Calculated properties

## regular Si-Si bond with added 2 F near the interface of SiO2 on relaxed Si0.5Ge0.5(001), located in Si0.5Ge0.5, interface 2 at a distance of 0.7 Å
HSE06 results
remark: one site in one model; shallow levels aren't counted
charge state stable throughout the band gap of Si0.5Ge0.5: 0.00 e